The Zn–Si complex (Zn(Ga)–Si(Ga)) in β-gallium oxide (C2/m, No. 12) (charge +1, spin 1/2, on the Ga site with 4 O at a mean 1.84 Å and the Ga site with 4 O at a mean 1.84 Å, about C1 symmetry, nucleus: Zn with 4 O at 1.88 to 2.02 Å, part of the defect, 2.02 Å from the atom with the most spin) was studied in HSE06 (remark: the isotropic part lacks core polarization), where its ⁶⁷Zn A-tensor principal value closest to zero equals -10.6 MHz, its intermediate-magnitude principal value of the ⁶⁷Zn hyperfine tensor equals -11.2 MHz and its ⁶⁷Zn principal hyperfine coupling constant (largest in magnitude) equals -14.3 MHz.
Within HSE06, the F–Li complex (F(i)–Li(Zn)) in InGaZnO4 (IGZO) (P2/m, No. 10) (Ga and Zn ordered in rows, charge -1, spin 1/2, about C1 symmetry, nucleus: Zn with 5 O at 1.97 to 2.12 Å, 2.12 Å from the atom with the most spin) (remark: the isotropic part lacks core polarization) is found to have a ⁶⁷Zn A-tensor principal value closest to zero of -17.8 MHz, an intermediate-magnitude principal value of the ⁶⁷Zn hyperfine tensor of -20.7 MHz and a ⁶⁷Zn principal hyperfine coupling constant (largest in magnitude) of -21.8 MHz.